Computed values

Task: estimate the r²SCAN result for ZrCr6Ge6 (Amm2).
Answer: elastic stiffness constant C11 274 GPa, elastic stiffness constant C12 34.2 GPa, elastic stiffness constant C13 40.6 GPa, elastic stiffness constant C22 169 GPa, elastic stiffness constant C23 18.0 GPa and elastic stiffness constant C33 182 GPa

Task: estimate the r²SCAN+rVV10 result for IrBi2 (C2/m).
Answer: elastic stiffness constant C46 -15.1 GPa

Task: estimate the r²SCAN+rVV10 result for Sr2OIF (Cmme).
Answer: elastic stiffness constant C44 8.3 GPa, elastic stiffness constant C55 28.6 GPa and elastic stiffness constant C66 8.6 GPa

Q: What does r²SCAN give for kyawthuite (BiSbO4) (C2/c)?
A: The elastic stiffness constant C11 is 250 GPa, the elastic stiffness constant C12 is 63.1 GPa, the elastic stiffness constant C13 is 90.2 GPa, the elastic stiffness constant C22 is 191 GPa, the elastic stiffness constant C23 is 86.1 GPa and the elastic stiffness constant C33 is 220 GPa.

Task: estimate the r²SCAN result for tetragonal Ga3Pd4Sr2Zn (P-4m2).
Answer: elastic stiffness constant C11 119 GPa, elastic stiffness constant C12 56.2 GPa, elastic stiffness constant C13 81.0 GPa, elastic stiffness constant C33 106 GPa, elastic stiffness constant C44 30.3 GPa and elastic stiffness constant C66 8.4 GPa

Q: What does r²SCAN give for tetragonal Nb7Ti (I4/mmm)?
A: The elastic stiffness constant C11 is 198 GPa, the elastic stiffness constant C12 is 165 GPa, the elastic stiffness constant C13 is 132 GPa, the elastic stiffness constant C33 is 227 GPa, the elastic stiffness constant C44 is 7.0 GPa and the elastic stiffness constant C66 is 50.2 GPa.

Q: What does r²SCAN give for hexagonal Ge3O9TiTl2 (P6_3/m)?
A: The elastic stiffness constant C11 is 119 GPa, the elastic stiffness constant C12 is 35.6 GPa, the elastic stiffness constant C13 is 52.0 GPa, the elastic stiffness constant C33 is 172 GPa and the elastic stiffness constant C44 is 21.5 GPa.

Q: What does r²SCAN+rVV10 give for orthorhombic CaGa4Se7 (Pmn2_1)?
A: The elastic stiffness constant C44 is 10.1 GPa, the elastic stiffness constant C55 is 12.1 GPa and the elastic stiffness constant C66 is 11.9 GPa.

Task: estimate the r²SCAN result for tetragonal Ag4Ba2GaZn3 (P-4m2).
Answer: elastic stiffness constant C11 80.8 GPa, elastic stiffness constant C12 25.5 GPa, elastic stiffness constant C13 48.7 GPa, elastic stiffness constant C33 60.1 GPa, elastic stiffness constant C44 19.1 GPa and elastic stiffness constant C66 1.3 GPa

Task: estimate the r²SCAN result for tetragonal Pt3Si4Sr2Zn (P-4m2).
Answer: elastic stiffness constant C11 190 GPa, elastic stiffness constant C12 61.1 GPa, elastic stiffness constant C13 91.5 GPa, elastic stiffness constant C33 185 GPa, elastic stiffness constant C44 61.4 GPa and elastic stiffness constant C66 31.6 GPa

Task: estimate the r²SCAN result for Ba3(PSe4)(PO4) (P-1).
Answer: elastic stiffness constant C11 70.1 GPa, elastic stiffness constant C12 18.9 GPa, elastic stiffness constant C13 23.3 GPa, elastic stiffness constant C22 72.0 GPa, elastic stiffness constant C23 21.0 GPa and elastic stiffness constant C33 58.0 GPa

Task: estimate the r²SCAN result for Zr4GaC2 (Cmcm).
Answer: elastic stiffness constant C44 88.0 GPa, elastic stiffness constant C55 117 GPa and elastic stiffness constant C66 141 GPa

Q: What does r²SCAN give for triclinic Ge2Pd13 (P-1)?
A: The elastic stiffness constant C45 is 4.7 GPa, the elastic stiffness constant C46 is 11.6 GPa and the elastic stiffness constant C56 is -0.5 GPa.

Q: What does r²SCAN give for monoclinic Au2HfPd2 (C2/m)?
A: The elastic stiffness constant C11 is 242 GPa, the elastic stiffness constant C12 is 155 GPa, the elastic stiffness constant C13 is 124 GPa, the elastic stiffness constant C22 is 233 GPa, the elastic stiffness constant C23 is 157 GPa and the elastic stiffness constant C33 is 237 GPa.

Q: What does r²SCAN+rVV10 give for C10H22O4 (P21/c)?
A: The elastic stiffness constant C11 is 23.8 GPa, the elastic stiffness constant C12 is 10.2 GPa, the elastic stiffness constant C13 is 9.9 GPa, the elastic stiffness constant C22 is 54.2 GPa, the elastic stiffness constant C23 is 11.4 GPa and the elastic stiffness constant C33 is 23.9 GPa.

Task: estimate the r²SCAN+rVV10 result for cubic HgSe (Pm-3n) (remark: elastically unstable).
Answer: elastic stiffness constant C11 53.4 GPa, elastic stiffness constant C12 28.3 GPa and elastic stiffness constant C44 -1.9 GPa